DFT results

CH4* → CH3* + H* on the Si-terminated CoSi2(111) surface
functional: rev-vdW-DF2
remark: the barrier may be too low, as DFT didn't follow the whole path
length of the breaking C-H bond in the transition state: 1.57 Å
TS imaginary mode frequency with a frozen slab (absolute value): 686 cm⁻¹
net QTAIM charge on the adsorbate in the transition state: -0.29 e
ZPE correction to the forward barrier: -0.09 eV

gas-phase dissociative electron attachment e⁻ + Rh(CNMe) → Rh⁻ + CNMe, CNMe: methyl isocyanide
functional: ωB97M-V//ωB97X-D3(BJ)
remark: not checked against measurements; an atom's spin-orbit lowering may be too small
0 K thermochemical limit for the reaction: 1.11 eV

a-Al2O3 slab with 7.2 surface OH per nm², reaction O-[C5H15N2Si]* + MoO2Cl2 → O-MoO2Cl* + [C5H15N2Si]Cl at a full inhibitor layer of tris(dimethylamino)(methyl)silane (bound by SiMe(NMe2)3 + H* → SiC5H15N2* + C2H7N; 1.8 per nm²), less one molecule per cell,, 1.11 nm² cell
functional: r2SCAN+rVV10
remark: not checked against measurements; one patch of a glass that a learned potential made; the slab has a lower form
ΔE, separated reactants → adsorbed products: -0.59 eV
ΔE_rxn (separated reactants → separated products): 0.29 eV

reaction Al(CH3)* + H* → Al* + CH4* on Al-terminated γ-TiAl(110)
functional: r2SCAN+rVV10//rev-vdW-DF2
remark: this method puts whole depositions too far uphill; the slab's lower magnetic state isn't used
ΔE of reaction with adsorbates at infinite separation: 1.15 eV

aqueous cleavage of the Si-Si bond of Si(NH2)3-SiH3 (a cluster model of silicon-rich nitride) by HF, 3 further explicit waters, etchant at 1 mol/L, associative path
functional: r2SCAN-D4/SMD//B3LYP-D4
remark: this method missed its lab check
G(product complex) − G(separated reactants) at 25 °C: -153.9 kJ mol⁻¹

MoF3* → MoF2* + F* on Mo(111)
functional: harmonic transition-state theory on rev-vdW-DF2
remark: this method missed its lab check on barriers
decadic logarithm of the forward rate coefficient in s⁻¹ at 200 °C: 11.0
decadic logarithm of the forward rate coefficient in s⁻¹ at 300 °C: 11.3
decadic logarithm of the forward rate coefficient in s⁻¹ at 400 °C: 11.5
log10 of the reverse rate coefficient in s⁻¹ per surface site at 300 °C, for unit coverages of the reacting species: 10.8

the gas-phase reaction Ni(Me-amd)2 → Ni(CH3NC(CH3)NCH2) + HMe-amd, HMe-amd: N,N'-dimethylacetamidine, Me-amd: N,N'-dimethylacetamidinate
functional: transition-state theory on PBE0-D3(BJ) with Lindemann falloff
remark: the same calculation in ωB97M-V missed its lab check on main-group rates; the saddle lies below the separated products; a ground state's spin is unsure; a bond opens before this saddle, over an unknown barrier
log10 of an upper bound on the rate constant in s⁻¹ at 300 °C, in 100 Pa of N2: -6.6

zinc blende AlP in F-43m, Mg_i, with the pure elements as reservoirs
functional: HSE06 hybrid DFT
remark: a lower state may be missing; not checked against measurements
defect formation enthalpy with the Fermi energy at midgap: 1.05 eV
equilibrium charge state for a mid-gap Fermi level: 2 e
E_f(q = +2, EF = E_VBM): -1.24 eV

the reaction RhCl* + H* → Rh* + HCl* on Al/Rh-terminated RhAl(110)
functional: harmonic transition-state theory on RPBE//rev-vdW-DF2
log10 of the forward rate coefficient in s⁻¹ per surface site at 200 °C, for unit coverages of the reactants: 1.4
log10 of the forward rate coefficient in s⁻¹ per surface site at 300 °C, for unit coverages of the reactants: 3.6
log10 of the forward rate coefficient in s⁻¹ per surface site at 400 °C, for unit coverages of the reactants: 5.2
log10 of the reverse rate coefficient in s⁻¹ per surface site at 300 °C, for unit coverages of the reacting species: 11.9

gas-phase dissociative ionization e⁻ + HfCp2Cl2 → HfCp2Cl + Cl⁺ + 2 e⁻
functional: r2SCAN-D4//ωB97X-D3(BJ)
remark: not checked against measurements
0 K thermochemical limit for the reaction: 17.63 eV

amorphous In3GaZn2O8 capped with amorphous HfO2, model's 3 O atoms bonded to four In in the amorphous In3GaZn2O8 in a stack
functional: PBEsol on HSE06 geometries
remark: atoms' shifts narrowly missed their lab check; one small model of the interface
average initial-state O 1s core-level shift relative to the mean binding energy inside the amorphous In3GaZn2O8: 0.31 eV
lowest initial-state contribution to the oxygen 1s chemical shift from the mean peak position inside the amorphous In3GaZn2O8: -0.01 eV
max initial-state ΔEB(O 1s) relative to the average EB inside the amorphous In3GaZn2O8: 0.73 eV

the reaction Al(N(CH3)2)3F* → Al(N(CH3)2)3* + F* on Al/Ir-terminated IrAl(110)
functional: RPBE//rev-vdW-DF2
remark: this method puts whole depositions too far uphill
ΔE of reaction with adsorbates at infinite separation: -0.09 eV

amorphous mixed oxide of indium, gallium and zinc in the atomic proportions 5:1:6, Zn atom (bonded to 5 O; 3.76 Å from the defect) at an O vacancy (charge 0; the missing O was bonded to 1 In and 3 Zn; nearest metals In at 1.5 Å, Zn at 1.8 Å, Zn at 1.9 Å, Zn at 2.6 Å and Zn at 3.0 Å)
functional: LAK on r2SCAN geometries
remark: such values missed their lab check; a learned potential made the glass
QCC C_Q for Zn-67: 9.9 MHz

zinc blende Si0.5Ge0.5 in F-43m, Si_i, an ordered alloy, charge -1, spin 1/2, about C1 symmetry, nucleus: Si with 4 Ge at 2.38 to 2.40 Å, 5.17 Å from the atom with the most spin, the lower in isotropic coupling's size of 2 such
functional: HSE06 hybrid DFT
remark: the state is in doubt; probably depends on the cell's size; the isotropic part lacks core polarization
weakest principal silicon-29 hyperfine coupling: -40.7 MHz
²⁹Si principal hyperfine coupling constant (intermediate in magnitude): -41.0 MHz
²⁹Si principal hyperfine coupling constant of largest magnitude: -42.5 MHz

pre-reactive complex for gas-phase ligand exchange between MoOF4 and AlH(CH3)2 to form MoH(O)F3 and Al(CH3)2F, singlet
functional: PBE0-D3(BJ)//ωB97X-D3(BJ) (ωB97X-V for some structures)
remark: not checked against measurements
298 K enthalpy referenced to the isolated reactants: -59.9 kJ mol⁻¹

methylated a-SiO2 representing SiOCH, with surface densities of 2.8 nm⁻² for Si-CH3 and 1.4 nm⁻² for OH, reaction OH* + PhSH → SPh* + H2O (PhSH = benzenethiol), 1.45 nm² cell
functional: r2SCAN+rVV10
remark: not checked against measurements; one patch of a glass that a learned potential made; the slab may have a lower form
ΔE, separated reactants → adsorbed products: 0.17 eV
ΔE_rxn (separated reactants → separated products): 0.53 eV
net reaction energy with reactants and products at infinite separation and the surface annealed: 0.33 eV
product desorption energy: 0.36 eV